First-principles data

SiO2/4H-SiC structure with polar interfaces, C atom (bonded to 4 Si at 1.75 to 1.88 Å; 2.5 Å from the defect's centre; 1.6 Å into the 4H-SiC from the interface at the Si face (0001) of 4H-SiC) at a C dangling bond (backed by three Si, a C adatom over a second-layer C) with N in place of the C (charge 0; 0.3 Å into the amorphous SiO2 from the interface at the Si face (0001) of 4H-SiC) in a stack by PBEsol ΔSCF on HSE06 geometries (remark: atoms' shifts narrowly missed their lab check; one small model of the interface; atoms move off their sites) => C 1s CLS vs. the same atom with the defect absent 1.04 eV, initial-state term of ΔEB(C 1s) relative to the same atom in the defect-free model 1.16 eV, final-state (screening) contribution to the C 1s binding energy shift relative to the same atom in the defect-free structure -0.12 eV
BaSnO3 (space group Pm-3m, cubic), cleavage along the (100) plane, cubic perovskite, cut between planes 2.07 Å apart, Ba–O-terminated on one side and Sn–O-terminated on the other by r2SCAN (remark: on a k-mesh that may miss the band edges) => calculated Eg with the two halves rigidly pulled apart by 1.05 Å 0.23 eV, calculated Eg with the two halves rigidly pulled apart by 1.4 Å 0.00 eV, calculated Eg with the two halves rigidly pulled apart by 1.9 Å 0.00 eV, calculated Eg with the two halves rigidly pulled apart by 2.6 Å 0.00 eV, calculated Eg with the two halves rigidly pulled apart by 3.6 Å 0.00 eV